Computed values

Formula; Symmetry; System; Method; Remark; Result
interstitial H near the Si(001)/Si3N4 interface; -; 0.3 Å into the Si from interface 2, bonded to 1 N at charge +1, bonded to 1 Si at charge -1; TASK; "one site in one model; a metastable level in HSE06; the H stays a proton, with its electrons on the stack's own atoms; the same calculation in HSE06 missed its lab check"; transition level above valence band of Si (+1/0) 0.65 eV
NbAs; No. 109; substrate-free layer, 0.59 nm thick, parallel to the (001) plane, 4 atomic layers, unlike faces with the top one Nb-terminated, with 8.3 H atoms/nm² adsorbed in an ordered layer on the top face, 300 K, current along the less conductive in-plane <100> axis; RPBE on rescaled r2SCAN geometries; "not checked against measurements; functionals differ widely on its moments"; "ballistic conductance per width 2.68 G₀/nm; ballistic conductance per cross-sectional area 0.350 ×10¹⁵ S/m²; ratio to the bulk's ballistic conductance per area 6.54; ratio to the bulk's conductivity (at the same constant relaxation time) 3.60; share of the ballistic conductance in the majority spin channel 50 %; ratio to the clean film's ballistic conductance (along the same crystal direction) 0.752"
Ru(0001), with a quarter layer of O in hcp hollows (2×2); -; "F atom (bonded to Ru of the surface; one of 2 alike) of reacted SF6 (split into F3S (with no bond to the surface) and 3 × F (on Ru)), coverage 0.99 per nm²"; r2SCAN+rVV10; other products may be lower; "bond length F-Ru (to the surface) 2.05 Å; height above the adsorbate-free surface's top heavy atom 0.9 Å"
Sigma-3 (552)/(112)[1-10] asymmetric tilt grain boundary in face-centered cubic Ir; -; -; RPBE; the same calculation in r2SCAN missed its lab check; grain boundary energy 0.697 J/m²